Computed values

Calculations on Cu(dmap)2 adsorbed on Al-terminated θ-CuAl2(001) precovered with 1.1 dmap per nm² (1.83 nm² cell, dmap: 1-dimethylamino-2-propoxide) with r2SCAN+rVV10//rev-vdW-DF2 (remark: the same calculation in rev-vdW-DF2 missed its lab check on clean surfaces; the surface itself rearranges) yield a ΔE_ads (negative for stable adsorption) of -4.29 eV and an adsorption energy relative to that on the clean surface (positive = destabilized) of 0.33 eV.
Calculations on the step RuH2(PF3)4* + H* → RuH(PF3)4* + H2* on RuAl(100) with Al termination with RPBE//rev-vdW-DF2 yield a ΔE‡ from the separately adsorbed reactants of 0.24 eV.
Calculations on a boron self-interstitial in zinc blende boron nitride (charge +2, spin 1/2, about C3v symmetry, nucleus: N with 4 B at 1.50 to 1.59 Å, 2.49 Å from the atom with the most spin, mean of 3 alike) with HSE06 (remark: this charge is never the stable one) yield a ¹⁴N HFC principal value A_ii (lowest in magnitude) of 8.08 MHz, a nitrogen-14 hyperfine interaction tensor eigenvalue with the middle absolute value of 8.18 MHz, a ¹⁴N hyperfine A-tensor eigenvalue with the largest absolute value of 12.1 MHz and a core contribution to A_iso(¹⁴N) of -0.84 MHz.
Calculations on the SiI3OH adsorbate on the Si termination of hexagonal MoSi2(10-11) with r2SCAN+rVV10//rev-vdW-DF2 (remark: the same calculation in rev-vdW-DF2 missed its lab check) yield a ΔE_ads (negative for stable adsorption) of -0.83 eV and a formation energy with H2O(g), SiH4(g), HI(g) and H2(g) as reference species of -3.79 eV.